Computed values

crystal & space group & system & functional & remark & result \\
\hline
zinc-blende GaAs & - & Cr at the Ga position (CrGa), charge 0, spin 3/2, about C3v symmetry, nucleus: Ga with 4 As at 2.44 to 2.45 Å, 4.1 Å from the atom with the most spin, mean of 3 alike & r2SCAN on HSE06 geometries & - & net spin on the atom (in its Voronoi cell) 0.021 electrons \\
hexagonal La2O3 & P-3m1 & Sr at the La position next to H at an interstitial site (Sr_La–H_i), charge -1, spin 1/2, about Cs symmetry, nucleus: La with 7 O at 2.32 to 2.81 Å, 4.76 Å from the atom with the most spin & PBEsol on HSE06 geometries & this charge is never the stable one & net spin on the atom (in its Voronoi cell) 0.006 electrons \\
m-HfO2 & - & S at the O position next to F at an interstitial site (S_O–F_i), charge 0, spin 1/2, on the O site with 3 Hf at a mean 2.08 Å, about C1 symmetry, nucleus: F with 3 Hf at 2.24 to 2.52 Å, 4 O at 2.38 to 2.55 Å and 1 S at 2.54 Å, part of the defect, 2.54 Å from the atom with the most spin & PBEsol on HSE06 geometries & this charge is never the stable one & net spin on the atom (in its Voronoi cell) 0.019 electrons \\
diamond cubic Si & Fd-3m & substitutional Au next to vanadium at an interstitial site, charge -1, spin 3/2, about C3v symmetry, nucleus: Au with 4 Si at 2.31 to 2.46 Å and 1 V at 2.61 Å, part of the defect, 2.61 Å from the atom with the most spin & HSE & sensitive to the k-mesh & net spin on the atom (in its Voronoi cell) -0.044 electrons; net s spin on the atom (in its PAW sphere) 0.006 electrons; net p spin on the atom (in its PAW sphere) -0.049 electrons; net d spin on the atom (in its PAW sphere) 0.028 electrons \\
beta-Si3N4 & P63/m & B on Si's site next to Mg on Si's site, charge -2, spin 1/2, about Cs symmetry, nucleus: Si with 4 N at 1.72 to 1.74 Å, 1.74 Å from the atom with the most spin & HSE & - & net spin on the atom (in its Voronoi cell) 0.014 electrons; net s spin on the atom (in its PAW sphere) -0.004 electrons; net p spin on the atom (in its PAW sphere) -0.005 electrons; net d spin on the atom (in its PAW sphere) 0.011 electrons \\
rutile SnO2 & - & Os at the Sn position (OsSn), charge +1, spin 3/2, about D2h symmetry, nucleus: Sn with 6 O at 2.05 to 2.13 Å, 3.74 Å from the atom with the most spin, mean of 4 alike & DD-PBE0 on HSE06 geometries & - & net spin on the atom (in its Voronoi cell) 0.003 electrons \\
ZrSiO4 & I41/amd & N at the O position (NO), charge +3, spin 1, about C1 symmetry, nucleus: Si with 4 O at 1.58 to 1.77 Å, 2.41 Å from the atom with the most spin & r2SCAN on HSE06 geometries & this charge is never the stable one; a lower, rearranged state exists & net spin on the atom (in its Voronoi cell) 0.019 electrons \\
4H-SiC & P63mc & interstitial Ag, 4H polytype, charge 0, spin 1/2, about Cs symmetry, nucleus: Si with 4 C at 1.85 to 1.91 Å and 1 Si at 2.44 Å, 2.44 Å from the atom with the most spin & DD-PBE0 on HSE06 geometries & this charge is never the stable one & net spin on the atom (in its Voronoi cell) 0.045 electrons \\
alpha-quartz SiO2 & P3221 & Sn at the Si position next to Sn at the Si position (SnSi–SnSi), charge -1, spin 1/2, about C1 symmetry, nucleus: Sn with 4 O at 1.93 to 1.97 Å, part of the defect, 1.97 Å from the atom with the most spin & DD-PBE0 on HSE06 geometries & a lower, rearranged state exists & net spin on the atom (in its Voronoi cell) 0.140 electrons \\
wurtzite GaN & - & Au at an interstitial site (Au_i), charge +2, spin 1/2, about Cs symmetry, nucleus: Au with 2 N at 1.90 to 2.08 Å and 2 Ga at 2.33 to 2.42 Å, part of the defect, 1.9 Å from the atom with the most spin & PBEsol on HSE06 geometries & - & net spin on the atom (in its Voronoi cell) 0.117 electrons \\
monoclinic ZrO2 & P21/c & C on O's site next to Ga on Zr's site, charge 0, spin 1/2, on the O site with 3 Zr at a mean 2.09 Å, about C1 symmetry, nucleus: C with 1 O at 1.43 Å, 1 Ga at 1.92 Å and 2 Zr at 2.21 to 2.76 Å, part of the defect and with the most spin & r2SCAN on HSE06 geometries & this charge is never the stable one & net spin on the atom (in its Voronoi cell) 0.722 electrons \\
diamond-cubic Ge & Fd-3m & substitutional Bi next to a vacancy (BiGe–VGe), at the measured lattice, charge 0, spin 1/2, about Cs symmetry, nucleus: Ge with 4 Ge at 2.44 to 2.46 Å, 4.18 Å from the atom with the most spin, mean of 2 alike & HSE & probably depends on the cell's size; sensitive to the k-mesh & net spin on the atom (in its Voronoi cell) 0.020 electrons; net s spin on the atom (in its PAW sphere) 0.001 electrons; net p spin on the atom (in its PAW sphere) 0.011 electrons \\
zinc-blende GaP & F-43m & Ga vacancy next to H at an interstitial site (V_Ga–H_i), charge -1, spin 1/2, about Cs symmetry, nucleus: P with 3 Ga at 2.35 to 2.36 Å, with the most spin & r2SCAN on HSE06 geometries & - & net spin on the atom (in its Voronoi cell) 0.537 electrons \\
wurtzite ZnO & P63mc & Ag on Zn's site next to Mg on Zn's site, charge 0, spin 1/2, about C1 symmetry, nucleus: Ag with 4 O at 2.08 to 2.29 Å, part of the defect and with the most spin & DD-PBE0 on HSE06 geometries & - & net spin on the atom (in its Voronoi cell) 0.443 electrons \\
cubic Y2O3 & - & F at the O position next to H at an interstitial site (F_O–H_i), charge -1, spin 1/2, about C1 symmetry, nucleus: Y with 6 O at 2.25 to 2.38 Å, 3.75 Å from the atom with the most spin & HSE & - & net spin on the atom (in its Voronoi cell) 0.127 electrons; net s spin on the atom (in its PAW sphere) 0.005 electrons; net p spin on the atom (in its PAW sphere) 0.020 electrons; net d spin on the atom (in its PAW sphere) 0.059 electrons; net f spin on the atom (in its PAW sphere) 0.004 electrons \\
HfSiO4 & I41/amd & Al on Si's site next to N on O's site, charge +1, spin 1/2, about C1 symmetry, nucleus: Si with 4 O at 1.60 to 1.75 Å, 2.55 Å from the atom with the most spin & DD-PBE0 on HSE06 geometries & this charge is never the stable one & net spin on the atom (in its Voronoi cell) 0.009 electrons \\
α-Al2O3 & - & Cd at the Al position (CdAl), charge +1, spin 1, about C3 symmetry, nucleus: Cd with 6 O at 2.04 to 2.15 Å, part of the defect, 2.15 Å from the atom with the most spin & HSE & - & net spin on the atom (in its Voronoi cell) 0.236 electrons; net s spin on the atom (in its PAW sphere) -0.038 electrons; net p spin on the atom (in its PAW sphere) -0.042 electrons; net d spin on the atom (in its PAW sphere) 0.302 electrons; net f spin on the atom (in its PAW sphere) 0.002 electrons \\
MgO & Fm-3m & B on Mg's site next to Ti on Mg's site, charge +1, spin 1, about C1 symmetry, nucleus: Ti with 6 O at 2.08 to 2.25 Å, part of the defect and with the most spin & r2SCAN on HSE06 geometries & - & net spin on the atom (in its Voronoi cell) 1.633 electrons \\
bixbyite In2O3 & - & Ir at the In position (IrIn), charge +1, spin 1/2, on the In site with 6 O at a mean 2.18 Å, about Ci symmetry, nucleus: Ir with 6 O at 2.00 to 2.06 Å, part of the defect and with the most spin & HSE & - & net spin on the atom (in its Voronoi cell) 0.740 electrons; net s spin on the atom (in its PAW sphere) 0.051 electrons; net p spin on the atom (in its PAW sphere) 0.005 electrons; net d spin on the atom (in its PAW sphere) 0.739 electrons \\
tetragonal SrTiO3 & I4/mcm & Ru at the Ti position (RuTi), charge -1, spin 1/2, about C4h symmetry, nucleus: Ru with 6 O at 1.99 to 2.03 Å, part of the defect and with the most spin & r2SCAN on HSE06 geometries & some of the distortion may be the host's own & net spin on the atom (in its Voronoi cell) 0.776 electrons \\
cubic InP & F-43m & Pt at the In position (PtIn), charge +1, spin 1, about Cs symmetry, nucleus: P with 1 Pt at 2.32 Å and 3 In at 2.61 to 2.64 Å, 2.32 Å from the atom with the most spin & HSE & the ground state is unsure & net spin on the atom (in its Voronoi cell) 0.102 electrons; net s spin on the atom (in its PAW sphere) 0.002 electrons; net p spin on the atom (in its PAW sphere) 0.040 electrons; net d spin on the atom (in its PAW sphere) 0.007 electrons \\
ordered Hf0.5Zr0.5O2 & Pc & La at the Hf position next to Y at the Hf position (LaHf–YHf), polar orthorhombic phase, Hf and Zr in alternate (001) planes, charge -1, spin 1/2, about C1 symmetry, nucleus: Hf with 7 O at 2.05 to 2.19 Å, 3.12 Å from the atom with the most spin & r2SCAN on HSE06 geometries & this charge is never the stable one & net spin on the atom (in its Voronoi cell) -0.006 electrons \\
β-Ga2O3 & C2/m & Ge at the Ga position next to Zn at the Ga position (GeGa–ZnGa), charge +1, spin 1/2, on the Ga site with 4 O at a mean 1.84 Å and the Ga site with 4 O at a mean 1.84 Å, about C1 symmetry, nucleus: Ga with 4 O at 1.82 to 1.87 Å, 3.23 Å from the atom with the most spin & PBEsol on HSE06 geometries & - & net spin on the atom (in its Voronoi cell) -0.001 electrons \\
InGaZnO4 & P2/m & Zn on Ga's site next to a vacancy of O, Ga and Zn ordered in rows, charge 0, spin 1/2, on the O site with 2 Ga and 2 Zn at a mean 1.99 Å, about Cs symmetry, nucleus: O with 2 Ga at 1.87 to 1.95 Å and 2 Zn at 2.05 to 2.21 Å, 2.21 Å from the atom with the most spin, mean of 2 alike & r2SCAN on HSE06 geometries & this charge is never the stable one & net spin on the atom (in its Voronoi cell) 0.042 electrons \\
C & Fd-3m & Ge on C's site next to interstitial C, charge +1, spin 1/2, about C1 symmetry, nucleus: C with 3 C at 1.39 to 1.50 Å and 1 Ge at 1.82 Å, 2.13 Å from the atom with the most spin & r2SCAN on HSE06 geometries & - & net spin on the atom (in its Voronoi cell) 0.065 electrons \\